First-principles data

Within r²SCAN, oxygen vacancy in amorphous SnO2 (averaged over sites, E_F = CBM, ½O2 reference) (remark: a learned potential made the glass; not checked against measurements) is found to have a defect formation energy, q = +2 of 1.53 eV.
the gas-phase dissociative ionization e⁻ + AsMe2(SiMe3) → AsMe2 + SiMe3⁺ + 2 e⁻ was studied in B2GP-PLYP-D3(BJ)//ωB97X-D3(BJ) (remark: not checked against measurements), where its thermochemical threshold E_th(0 K) equals 9.00 eV.
Within optB88-vdW//rev-vdW-DF2, MoI4 adsorbed on the Cl-precovered (8.1 nm⁻²), Si-terminated (112) surface of tetragonal MoSi2 (lateral cell area: 1.24 nm²) (remark: the same calculation in rev-vdW-DF2 missed its lab check on clean surfaces; the surface itself rearranges; it may split as it lands; the layer has a lower arrangement that the search missed; may include a further rebuilding of the surface) is found to have an E_ads (negative if bound) of -0.78 eV.
Within harmonic transition-state theory on r2SCAN+rVV10//rev-vdW-DF2, the reaction Co(CH2CCH2)(CO)2* → Co(CH2CCH2)(CO)* + CO* on Co(0001) (remark: the same calculation in rev-vdW-DF2 missed its lab check on barriers; its magnetic state may differ from rev-vdW-DF2's; the saddle has no imaginary mode on a rigid slab; an earlier saddle may be higher) is found to have a 200 °C forward rate constant, log10(k/s⁻¹) of 12.4, a 300 °C forward rate constant, log10(k/s⁻¹) of 12.5 and a 400 °C forward rate constant, log10(k/s⁻¹) of 12.6.
Within binary-encounter-Bethe (BEB) theory on G0W0 levels//ωB97X-D3(BJ), gaseous GeH2 (name: germylene) (remark: this method missed its lab check) is found to have a total electron ionization (EI) cross-section maximum of 5.17 Å².
The band of the C-C stretch of CH bonded to two C and Ru (mixed with the bend of CH bonded to two C and Ru; the highest in wavenumber of 4 such; one mode per cell) at the reacting site after the step C5H5* → C5H4* + H* (earlier: Cp is adsorbed alone) on bare Ru(0001) (1.0 nm² cell) was studied in r2SCAN+rVV10 (remark: the product may have lower forms), where its average bond length for the stretching mode equals 1.416 Å, its longitudinal interatomic force constant (Cartesian IFC) of the bond equals 28.6 eV/Å² and its weight of the assigned motion in the band equals 56 %.
aqueous-phase rupture of the Si–O linkage by H2O, facilitated by H3PO4, in aluminum silicate modeled as the cluster Si(OH)3-OAl(OH)2(H2O) (associative pathway, 3 additional explicit waters, etchant concentration 1 mol/L) was studied in PBE0-D3(BJ)/SMD//B3LYP-D4 (remark: this method missed its lab check; includes the metal's uptake of water; the metal may hold too few waters; forms with a further bridge, which can be much lower, were left out), where its Gibbs free energy of the reactant complex relative to the separated reactants at 25 °C equals -27.2 kJ/mol, its relative Gibbs energy of TS1 (Si-O bond forming and H transfer, 25 °C, separated reactants taken as zero) equals 42.7 kJ/mol, its ΔG of the second intermediate vs. separated reactants (adduct, 25 °C) equals 28.5 kJ/mol and its ΔG(TS3, Si–O cleavage) vs. separated reactants at 25 °C equals 35.7 kJ/mol.
A C atom (in C2H6N; bonded to 3 H and N; one of 2 alike) of reacted Sn(NMe2)4 (split into C6H18N3Sn (on Ge) and C2H6N (on Ge)) on clean Ge(100)-p(2×2) with buckled dimers (at a coverage of 0.78/nm²) was studied in r2SCAN ΔSCF on r2SCAN+rVV10 geometries (remark: its lab check passed, but had no case like this; other products may be lower), where its C 1s core-level binding energy (CLBE, from the surface's pre-adsorption vacuum level, aligned to one measured peak) equals 289.86 eV.
HfO2, tetragonal, S.G. P42/nmc, cation sites 3.12% Mg and 3.12% Mo (σ = 0, single SQS configuration, Hf30MgMoO64) was studied in PBEsol (remark: the same calculation in r2SCAN+rVV10 missed its lab check), where its total energy difference with respect to the polar Pca2_1 polymorph equals 49.5 meV per formula unit.
A Zn atom (bonded to 4 O; 3.41 Å from the defect) at an O vacancy (charge +2; the missing O was bonded to 1 In and 2 Zn; nearest metals In at 2.2 Å, Zn at 2.7 Å, Zn at 2.8 Å, Zn at 2.8 Å and Zn at 3.0 Å) in a-InGaZnO (In:Ga:Zn = 5:1:6) was studied in r²SCAN (remark: not checked against measurements; a learned potential made the glass; includes a lasting rearrangement of the glass; without the cell's charged background, about 0.2 eV higher per unit of positive charge; with the core hole its sign may differ), where its Zn 1s BE shift (initial state only) vs. mean Zn BE of the defect-free film equals -0.20 eV and its initial-state Zn 1s core-level binding energy shift relative to the same atom in the defect-free structure equals -0.16 eV.
A C atom (in C2H6GaO; bonded to 3 H and C) of the adsorbed product of the step O-GaEt2* + H2O → O-GaEt(OH)* + C2H6 (earlier: GaEt3 binds at O-H and loses Et as C2H6) on hydroxylated β-Ga2O3(010), with 5.8 terminal OH and 5.8 bridging OH per nm² (coverage 0.73 per nm²) was studied in PBEsol ΔSCF on r2SCAN+rVV10 geometries (remark: its lab check passed, but had no case like this; the product may have lower forms), where its C 1s core-level binding energy (CLBE, from the surface's pre-adsorption vacuum level, aligned to one measured peak) equals 289.97 eV.
Within rev-vdW-DF2, solid Lu(C9H15O2)3(bipy) (C9H15O2 has SMILES CC(C)C(=O)C=C([O-])C(C)C) (molecular crystal, SG P-1, 4 f.u./primitive cell, hypothetical packing modeled on the Er analog) (remark: this method missed its lab check on differences between like compounds; this functional's sublimation energies depend on the pseudopotentials) is found to have a static sublimation energy without vibrational contributions of 188.4 kJ/mol, an enthalpy of sublimation at 298 K, estimated as the static sublimation energy minus 2RT of 183.5 kJ/mol, a cohesive energy of the crystal relative to unrelaxed molecules of 213.0 kJ/mol and a monomer relaxation energy E(optimized) − E(crystal geometry) of -24.5 kJ/mol.
Within ωB97M-V/SMD//B3LYP-D4 with no outer waters, aqueous [Pd(CH2N5)(OH)(H2O)2] (square planar, singlet, ligand bound by 1 ring N; ligand, in any protonation state: 5-aminotetrazolate) is found to have an intrinsic atomic orbital partial charge on palladium of 0.94 e, an intrinsic atomic orbital charge on the 5-aminotetrazolate ligand of -0.66 e, a hydroxide ligand IAO charge of -0.56 e, a mean net charge per inner-sphere water molecule in the intrinsic atomic orbital basis of 0.14 e and a most positive H atomic charge (IAO) of 0.444 e.
A Si vacancy (charge 0; 0.4 Å into the Si from the interface; nearest its centre are O at 2.0 Å, Si at 2.1 Å and Si at 2.2 Å) in a stack of HfO2/Si(001) was studied in PBEsol on HSE06 geometries (remark: atoms' shifts narrowly missed their lab check; one small model of the interface), where its defect-induced Si 2p core-level binding energy shift (initial-state approximation, single atom at 3.9 Å from the defect centre, higher-valued of 2 groups there) equals 0.35 eV, its initial-state contribution to the defect-induced O 1s binding-energy shift of an atom 3.9 Å from the defect's center equals -0.03 eV, its initial-state contribution to the defect-induced O 1s binding-energy shift of an atom 4.0 Å from the defect's center equals -0.11 eV and its initial-state contribution to the defect-induced O 1s binding-energy shift of an atom 4.1 Å from the defect's center equals 0.08 eV.
Cleavage through a sheet of Hf on Ir sites in the (111) plane of iridium (Fm-3m) (3.91 Hf atoms/nm² (1 per 4 primitive surface cells), charge-neutral supercell, cleaved between atomic layers 2.22 Å apart) was studied in r2SCAN+rVV10 on r2SCAN geometries (remark: not checked against measurements), where its change in rigid work of separation per Hf atom relative to the pure crystal equals 0.13 eV, its ideal cleavage strength (rigid separation, estimated at the opening where the r2SCAN stress peaks) equals 43.6 GPa and its relative change in maximum cleavage stress with respect to the pristine crystal, estimated at the separation where the r²SCAN traction peaks equals -3.4 %.
The 14 non-hydroxyl O atoms (those within 4 Å of the defect) at interstitial H (charge +1; as a hydroxyl; nearest metals Ga at 2.4 Å, Ga at 2.6 Å, Ga at 2.7 Å, In at 2.8 Å and In at 2.9 Å) in In-Ga-O in the amorphous phase (In:Ga at. ratio 1:5) was studied in r²SCAN (remark: not checked against measurements; a learned potential made the glass; without the cell's charged background, about 0.2 eV higher per unit of positive charge), where its average initial-state O 1s core-level binding energy shift relative to the same atoms in the defect-free structure equals -0.03 eV.